DFT results

When a rhodium-for-gallium substitution in gallium(III) arsenide (minimum-energy configuration at every charge state) is calculated with r2SCAN, the lowest of the three principal elastic dipole components, charge +1, Fermi level pinned to the VBM (positive = lattice dilation) is -3.5 eV, the intermediate principal value of the elastic dipole tensor (positive = expansive) for charge state +1, Fermi level at the VBM is -2.7 eV and the largest principal elastic dipole component, q = +1, Fermi level referenced to and set at the VBM (positive sign for lattice dilation) is 3.3 eV. When a magnesium-for-zirconium substitution adjacent to a magnesium-for-zirconium substitution in monoclinic zirconium oxide (minimum-energy configuration at every charge state) is calculated with HSE06 (remark: the pair may not be bound; not checked against measurements), the lowest of the three principal elastic dipole components, charge -4, Fermi level pinned to the VBM (positive = lattice dilation) is -4.7 eV, the intermediate principal value of the elastic dipole tensor (positive = expansive) for charge state -4, Fermi level at the VBM is -1.3 eV and the largest principal elastic dipole component, q = -4, Fermi level referenced to and set at the VBM (positive sign for lattice dilation) is 15.1 eV.